{"compound": "CaHOAt(010) surface", "space_group": "C2/m", "system": "8.3 Å thick film", "method": "DFT (PBEsol)", "E_vac − E_CBM [eV]": 2.33}